- rhombohedral La₂ZnVO₆ (R3̄, rhombohedral), (112̄0) surface plane, 8.4 Å film: HSE12 (remark: doubtful: this k-mesh is coarse for a metal) electron affinity (EA) 2.4 eV
- Bi2Te2Se (P21/m), (010) surface, 10.8 Å film: HSE06 (remark: doubtful: the cell's symmetry or starting geometry may have kept it from a lower structure) electron affinity (EA) 4.8 eV
- ZnGeO3 (Pnma), (100) surface, 7.6 Å film: PBEsol electron affinity (EA) 5.3 eV
- monoclinic TlCu₃Se₂ (C2/m, monoclinic), (100) surface plane, 13.8 Å film: r2SCAN electron affinity (EA) 3.7 eV
- BaSrCdPBi (Cmc21), (010) surface, 17.0 Å film: HISS electron affinity (EA) 2.0 eV
- Cd5STe4 (I-4m2), (100) surface, 4.5 Å film: PBEsol electron affinity (EA) 3.7 eV
- Al2B4N5P (R3), sheet, 2 layers: PBEsol+D3 (remark: doubtful) electron affinity (EA) 4.3 eV
- trigonal LaNiO₆I (P312, trigonal), (112̄0) surface plane, 5.2 Å film: r2SCAN+rVV10 electron affinity (EA) 5.5 eV
- monoclinic YSc₂N₃ (P2₁/m, monoclinic), (100) surface plane, 5.6 Å film: mTASK electron affinity (EA) 0.5 eV
- orthorhombic Ca₂VO₄ (Pbam, orthorhombic), (010) surface plane, 4.6 Å film: r2SCAN electron affinity (EA) 1.5 eV
- AuSnSbTe3 (P21/m), (010) surface, 6.4 Å film: r2SCAN electron affinity (EA) 4.2 eV
- orthorhombic Ca₃InN₃ (Cmcm, orthorhombic), (001) surface plane, 10.0 Å film: vdW-DF-C09 electron affinity (EA) 2.8 eV
- scheelite-type scandium vanadate (I4₁/a, tetragonal), (001) surface plane, 13.2 Å film: HISS electron affinity (EA) 4.8 eV
- CdHgZnTe3 (P3m1), (11-20) surface, 6.7 Å film: LDA electron affinity (EA) 4.0 eV
- monoclinic Zr₂Sn₃S₇Se₃ (Cm, monoclinic), ultrathin sheet, 2 layers: HSE06+D3 electron affinity (EA) 5.2 eV
- MgZnTe₂, (110)-oriented film, about 11 Å thick: r2SCAN electron affinity (EA) 3.2 eV
- NaP (P212121), (001) surface, 15.1 Å film: LDA electron affinity (EA) 1.8 eV
- CsVCl6 (F-43m), (110) surface, 10.6 Å film: LDA electron affinity (EA) 6.3 eV
- AsSeCl, sheet: LDA electron affinity (EA) 4.9 eV
- Zn3S2Se (P3m1), (11-20) surface, 7.7 Å film: TPSS electron affinity (EA) 3.5 eV
- Cs2CaCdI6, (10-10) film, about 7 Å thick: HSE06 electron affinity (EA) 2.4 eV
- cubic SrCaSn (F4̄3m, cubic), (110) surface plane, 8.2 Å film: r2SCAN electron affinity (EA) 3.0 eV
- hexagonal platinum disulfide (P6₃mc, hexagonal), ultrathin sheet, 1 layer: LDA electron affinity (EA) 4.8 eV
- orthorhombic InAlPAs (Pmm2, orthorhombic), (100) surface plane, 10.2 Å film: TASK electron affinity (EA) 3.7 eV